Q: What does r²SCAN give for Er7Au2Te2 (erbium gold telluride) (C2/m)?
A: The tellurium 5p occupation number per atom is 4.5 and the barycentre of the filled part of the Te 5p band referenced to the Fermi energy is -4.32 eV.

Task: estimate the r²SCAN+rVV10 result for Gd(OH)2Cl (Pnma).
Answer: hydrogen 1s occupation number per atom 0.3, normalized first moment of the occupied H 1s projected density of states about the VBM -5.39 eV, chlorine 3p occupation number per atom 5.5 and normalized first moment of the occupied Cl 3p projected density of states about the VBM -1.42 eV

Q: What does r²SCAN give for RbCaInF6 (rubidium calcium indium fluoride) (Imma)?
A: The rubidium 4p occupation number per atom is 6.0, the normalized first moment of the occupied Rb 4p projected density of states about the VBM is -7.68 eV, the indium 5s occupation number per atom is 0.4, the normalized first moment of the occupied In 5s projected density of states about the VBM is -4.10 eV, the indium 5p occupation number per atom is 0.5 and the normalized first moment of the occupied In 5p projected density of states about the VBM is -2.36 eV.

Q: What does r²SCAN give for the V-Cr-Ir compound VCr2Ir5 (Immm)?
A: The vanadium 3d occupation number per atom is 3.8, the barycentre of the filled part of the V 3d band referenced to the Fermi energy is -2.40 eV, the chromium 3d occupation number per atom is 5.0, the barycentre of the filled part of the Cr 3d band referenced to the Fermi energy is -2.24 eV, the iridium 5d occupation number per atom is 7.9 and the barycentre of the filled part of the Ir 5d band referenced to the Fermi energy is -3.57 eV.

Task: estimate the r²SCAN result for Rh4GaAs (rhodium gallium arsenide) (Pmc21).
Answer: arsenic 4s occupation number per atom 1.5, barycentre of the filled part of the As 4s band referenced to the Fermi energy -12.74 eV, arsenic 4p occupation number per atom 3.2 and barycentre of the filled part of the As 4p band referenced to the Fermi energy -5.52 eV

Q: What does r²SCAN give for Sr4NiRh2C5 (strontium nickel rhodium carbide) (C2/m)?
A: The nickel 3d occupation number per atom is 8.8, the barycentre of the filled part of the Ni 3d band referenced to the Fermi energy is -1.63 eV, the rhodium 4d occupation number per atom is 8.4, the barycentre of the filled part of the Rh 4d band referenced to the Fermi energy is -2.42 eV, the carbon 2p occupation number per atom is 3.4 and the barycentre of the filled part of the C 2p band referenced to the Fermi energy is -4.57 eV.

Q: What does r²SCAN give for the Ni-Pd-Zn compound NiPd3Zn12 (P4/mmm)?
A: The nickel 3d occupation number per atom is 9.1, the barycentre of the filled part of the Ni 3d band referenced to the Fermi energy is -1.80 eV, the palladium 4d occupation number per atom is 9.6, the barycentre of the filled part of the Pd 4d band referenced to the Fermi energy is -3.61 eV, the zinc 3d occupation number per atom is 10 and the barycentre of the filled part of the Zn 3d band referenced to the Fermi energy is -7.82 eV.

Task: estimate the r²SCAN result for Tl2Rh2US6 (thallium rhodium uranium sulfide) (C2/m).
Answer: thallium 6s occupation number per atom 1.8, normalized first moment of the occupied Tl 6s projected density of states about the VBM -5.57 eV, thallium 6p occupation number per atom 0.9, rhodium 4d occupation number per atom 7.8, normalized first moment of the occupied Rh 4d projected density of states about the VBM -3.19 eV and uranium 6d occupation number per atom 2.5

Q: What does r²SCAN+rVV10 give for Tl2OsCl6 (thallium osmium chloride) (I4/mmm)?
A: The thallium 6s occupation number per atom is 2.0, the normalized first moment of the occupied Tl 6s projected density of states about the VBM is -4.15 eV, the thallium 6p occupation number per atom is 0.7, the osmium 5d occupation number per atom is 6.1, the normalized first moment of the occupied Os 5d projected density of states about the VBM is -3.66 eV and the chlorine 3p occupation number per atom is 5.3.

Task: estimate the r²SCAN result for the La-Ir-Ag-In compound La5Ir2AgIn2 (P4/mbm).
Answer: lanthanum 5d occupation number per atom 2.1, barycentre of the filled part of the La 5d band referenced to the Fermi energy -2.23 eV, lanthanum 4f occupation number per atom 0.2, barycentre of the filled part of the La 4f band referenced to the Fermi energy -1.99 eV, iridium 5d occupation number per atom 7.9 and barycentre of the filled part of the Ir 5d band referenced to the Fermi energy -2.75 eV

Task: estimate the r²SCAN result for IrTeSe2 (P1).
Answer: selenium 4p occupation number per atom 4.2 and barycentre of the filled part of the Se 4p band referenced to the Fermi energy -4.14 eV

Task: estimate the r²SCAN result for BaCe2NpN5 (barium cerium neptunium nitride) (Immm).
Answer: neptunium 6d occupation number per atom 1.8, normalized first moment of the occupied Np 6d projected density of states about the VBM -3.95 eV, neptunium 5f occupation number per atom 3.8, normalized first moment of the occupied Np 5f projected density of states about the VBM -2.16 eV, nitrogen 2p occupation number per atom 3.8 and normalized first moment of the occupied N 2p projected density of states about the VBM -2.86 eV

Task: estimate the r²SCAN result for ZrFeNiSi2 (zirconium iron nickel silicide) (I-4m2).
Answer: silicon 3p occupation number per atom 3.1 and barycentre of the filled part of the Si 3p band referenced to the Fermi energy -4.08 eV

Task: estimate the r²SCAN result for the Ba-Sr-Ga compound Ba2SrGa (P4/mmm).
Answer: barium 5p occupation number per atom 6.0, barycentre of the filled part of the Ba 5p band referenced to the Fermi energy -14.29 eV, gallium 4s occupation number per atom 1.8, barycentre of the filled part of the Ga 4s band referenced to the Fermi energy -5.62 eV, gallium 4p occupation number per atom 3.0 and barycentre of the filled part of the Ga 4p band referenced to the Fermi energy -0.99 eV

Q: What does r²SCAN give for Ti4ZnInC2 (titanium zinc indium carbide) (P-6m2)?
A: The indium 5p occupation number per atom is 2.4, the barycentre of the filled part of the In 5p band referenced to the Fermi energy is -2.89 eV, the carbon 2p occupation number per atom is 3.4 and the barycentre of the filled part of the C 2p band referenced to the Fermi energy is -3.41 eV.

Q: What does r²SCAN+rVV10 give for ZnC6H2O4N2·2H2O (P-1)?
A: The zinc 3d occupation number per atom is 10, the normalized first moment of the occupied Zn 3d projected density of states about the VBM is -3.91 eV, the carbon 2p occupation number per atom is 2.3, the normalized first moment of the occupied C 2p projected density of states about the VBM is -5.60 eV, the oxygen 2p occupation number per atom is 4.8 and the normalized first moment of the occupied O 2p projected density of states about the VBM is -3.30 eV.